An O atom (in CrHO3; bonded to H and Cr; accepting an H bond from O, donating an H bond to O) of the adsorbed product of the step O-CrO2Cl* + H2O → O-CrO2(OH)* + HCl (earlier: CrO2Cl2 binds at O-H and loses Cl as HCl) on α-cristobalite SiO₂(101) with 4.9 Q³ silanols/nm² (θ = 0.61 nm⁻²) was studied in r2SCAN ΔSCF on r2SCAN+rVV10 geometries (remark: its lab check passed, but had no case like this; the product may have lower forms; less sure, as electrons probably drifted into a level that the hole pulls down), where its core-level O 1s binding energy (from the vacuum level of the adsorbate-free surface, calibrated to one measured line) equals 537.85 eV, its core-level O 1s binding-energy shift (relative to the substrate's own line) equals -0.13 eV and its final-state (screening) part of the O 1s shift (relative to the substrate's own line) equals -0.76 eV.

Within r2SCAN ΔSCF on r2SCAN+rVV10 geometries, an O atom (bonded to H and C; donating an H bond to O) of intact adsorbed acetic acid on hydroxylated monoclinic HfO2(001), with 7.6 bridging OH per nm² (coverage 0.95 per nm²) (remark: its lab check passed, but had no case like this; at best metastable, as a reacted form is lower) is found to have a core-level O 1s binding energy (from the vacuum level of the adsorbate-free surface, calibrated to one measured line) of 538.95 eV, a core-level O 1s binding-energy shift (relative to the substrate's own line) of 3.65 eV, an initial-state part of the O 1s shift (relative to the substrate's own line) of 2.02 eV and a final-state (screening) part of the O 1s shift (relative to the substrate's own line) of 1.63 eV.